Simulation summary

PBEsol+DMFT predicts that an ultrathin sheet of manganese tin selenide MnSnSe4 (No. 12) (2 ML) has a largest screened d-shell local moment in the paramagnetic phase of 3.219 μB and a maximum short-time (τ = 0) d-shell moment of 3.442 μB.

PBEsol+DMFT gives BaCoTe2O8 (No. 12) a largest screened d-shell local moment in the paramagnetic phase of 2.830 μB and a maximum short-time (τ = 0) d-shell moment of 2.866 μB.

PBEsol+DMFT gives a Rh_{S} center (site 1 of 3) in Cu2C3S3 (No. 2) (on 1 of 12 sublattice sites) a largest screened d-shell local moment in the paramagnetic phase of 0.168 μB and a maximum short-time (τ = 0) d-shell moment of 1.162 μB.

PBEsol+DMFT predicts that NiTe2V2O10 (No. 2) has a largest screened d-shell local moment in the paramagnetic phase of 1.786 μB and a maximum short-time (τ = 0) d-shell moment of 1.854 μB.

PBEsol+DMFT predicts that V4SbSe8 (No. 216) has a largest screened d-shell local moment in the paramagnetic phase of 1.662 μB and a maximum short-time (τ = 0) d-shell moment of 2.352 μB.

PBEsol+DMFT gives Cd substituting for Co in Co2ZrSi2 (I4/mmm) (25% Cd) a largest screened d-shell local moment in the paramagnetic phase of 0.223 μB and a maximum short-time (τ = 0) d-shell moment of 1.365 μB.

PBEsol+DMFT gives Ba2FeTaO6 (Fm-3m) (remark: not the ground state) a largest screened d-shell local moment in the paramagnetic phase of 4.716 μB and a maximum short-time (τ = 0) d-shell moment of 4.743 μB.

PBEsol+DMFT predicts that intermetallic RuIr4(1 1 0) (No. 87) (film 4.3 angstroms in thickness) has a largest screened d-shell local moment in the paramagnetic phase of 0.301 μB, a maximum short-time (τ = 0) d-shell moment of 1.605 μB and a quasiparticle mass renormalisation of 1.068.

PBEsol+DMFT gives intermetallic Ti3Co2Li3 (No. 189) a largest screened d-shell local moment in the paramagnetic phase of 0.187 μB, a maximum short-time (τ = 0) d-shell moment of 1.676 μB and a quasiparticle mass renormalisation of 1.237.

PBEsol+DMFT gives intermetallic FeCo4(1 1 0) (No. 87) (film 4.4 angstroms in thickness) a largest screened d-shell local moment in the paramagnetic phase of 1.917 μB and a maximum short-time (τ = 0) d-shell moment of 2.398 μB.

PBEsol+DMFT gives substitutional vanadium in Cu (doped with 3.7% vanadium) a largest screened d-shell local moment in the paramagnetic phase of 2.909 μB and a maximum short-time (τ = 0) d-shell moment of 3.220 μB.

PBEsol+DMFT predicts that the (0 1 0) surface plane of aluminum niobium oxide AlNbO4 (No. 15) (film 10.1 angstroms in thickness) has a largest screened d-shell local moment in the paramagnetic phase of 0.018 μB and a maximum short-time (τ = 0) d-shell moment of 1.379 μB.

PBEsol+DMFT gives a neutral v_{Ni} center (next to 6 Fe and 6 Ni) in intermetallic Fe3PtNi4 (No. 166) (cell size N_atoms = 32) a largest screened d-shell local moment in the paramagnetic phase of 2.466 μB and a maximum short-time (τ = 0) d-shell moment of 2.723 μB.

PBEsol+DMFT predicts that a neutral C_{i} center in vanadium phosphide V5P3 (No. 193) (cell size N_atoms = 32) has a largest screened d-shell local moment in the paramagnetic phase of 0.302 μB and a maximum short-time (τ = 0) d-shell moment of 1.903 μB.

PBEsol+DMFT gives Mn2AlSi (P4/mmm) a largest screened d-shell local moment in the paramagnetic phase of 0.971 μB and a maximum short-time (τ = 0) d-shell moment of 2.089 μB.

PBEsol+DMFT gives intermetallic HfZr2Ti3Sn3 (No. 38) a largest screened d-shell local moment in the paramagnetic phase of 0.187 μB, a maximum short-time (τ = 0) d-shell moment of 1.673 μB and a quasiparticle mass renormalisation of 1.155.

PBEsol+DMFT predicts that a neutral Ar_{i} center in zirconium vanadium oxide ZrVO4 (No. 12) (cell size N_atoms = 36) has a largest screened d-shell local moment in the paramagnetic phase of 1.002 μB and a maximum short-time (τ = 0) d-shell moment of 1.568 μB.

PBEsol+DMFT gives NbZn3 (P-6m2) a largest screened d-shell local moment in the paramagnetic phase of 0.183 μB, a maximum short-time (τ = 0) d-shell moment of 1.767 μB and a quasiparticle mass renormalisation of 1.105.

PBEsol+DMFT gives the iron cobalt germanide Fe2Co3Ge (No. 164) a largest screened d-shell local moment in the paramagnetic phase of 2.556 μB and a maximum short-time (τ = 0) d-shell moment of 2.765 μB.

PBEsol+DMFT gives a Nb_{Cd} center in chalcopyrite CdGeAs2 (No. 122) (on 1 of 10 sublattice sites) a largest screened d-shell local moment in the paramagnetic phase of 1.206 μB and a maximum short-time (τ = 0) d-shell moment of 1.973 μB.

PBEsol+DMFT predicts that a Br_{Cl} center (site 2 of 2) in rubidium nickel chloride Rb2NiCl5 (No. 107) (on 1 of 20 sublattice sites) has a largest screened d-shell local moment in the paramagnetic phase of 1.044 μB and a maximum short-time (τ = 0) d-shell moment of 1.394 μB.

PBEsol+DMFT gives a Mn_{Cr} center in Fe2CrCSn (No. 123) (doped with 25% manganese) a largest screened d-shell local moment in the paramagnetic phase of 1.293 μB and a maximum short-time (τ = 0) d-shell moment of 2.266 μB.

PBEsol+DMFT predicts that a neutral v_{O} center (site 4 of 6) in SrLaFeSnO6 (No. 7) (cell size N_atoms = 40) (remark: not the ground state) has a largest screened d-shell local moment in the paramagnetic phase of 4.700 μB and a maximum short-time (τ = 0) d-shell moment of 4.728 μB.

PBEsol+DMFT gives a neutral Sc-on-Al antisite in ScMnAl (Imma) (36-atom cell) a largest screened d-shell local moment in the paramagnetic phase of 1.525 μB and a maximum short-time (τ = 0) d-shell moment of 2.492 μB.

PBEsol+DMFT predicts that a Cu_{Ge} center in Y2GeO5 (No. 15) (on 1 of 4 sublattice sites) has a largest screened d-shell local moment in the paramagnetic phase of 0.431 μB and a maximum short-time (τ = 0) d-shell moment of 0.958 μB.

PBEsol+DMFT predicts that a P_{C} center in manganese tin carbide Mn3SnC (No. 221) (on 1 of 8 sublattice sites) has a largest screened d-shell local moment in the paramagnetic phase of 3.152 μB and a maximum short-time (τ = 0) d-shell moment of 3.399 μB.

PBEsol+DMFT predicts that a Si_{In} center in indium niobium oxide InNbO4 (No. 30) (on 1 of 4 sublattice sites) has a largest screened d-shell local moment in the paramagnetic phase of 0.839 μB and a maximum short-time (τ = 0) d-shell moment of 1.504 μB.

PBEsol+DMFT predicts that intermetallic CoPt(1 0 1) (No. 129) (film 10.0 angstroms in thickness) has a largest screened d-shell local moment in the paramagnetic phase of 1.625 μB, a maximum short-time (τ = 0) d-shell moment of 1.911 μB and a quasiparticle mass renormalisation of 3.333.

PBEsol+DMFT predicts that the (100) surface of FeF2 (C2/m) (7.7 Å film) (remark: not the ground state) has a largest screened d-shell local moment in the paramagnetic phase of 3.921 μB and a maximum short-time (τ = 0) d-shell moment of 3.932 μB.

PBEsol+DMFT gives a (11-20) slab of vanadium thallium fluoride VTlF2 (thickness: approx. 10 Å, indexing: ordered cell, substitution: In for outermost Tl) a largest screened d-shell local moment in the paramagnetic phase of 2.987 μB and a maximum short-time (τ = 0) d-shell moment of 3.016 μB.

PBEsol+DMFT gives Ag substituting for Li in LiLa2FeO6 (R-3) (1 in 4) (remark: not the ground state) a largest screened d-shell local moment in the paramagnetic phase of 2.953 μB and a maximum short-time (τ = 0) d-shell moment of 3.203 μB.

PBEsol+DMFT gives a (100) slab of intermetallic Hf2Co2In (thickness: approx. 7 Å, indexing: ordered cell, substitution: Ir for outermost Co) a largest screened d-shell local moment in the paramagnetic phase of 0.134 μB, a maximum short-time (τ = 0) d-shell moment of 1.417 μB and a quasiparticle mass renormalisation of 1.074.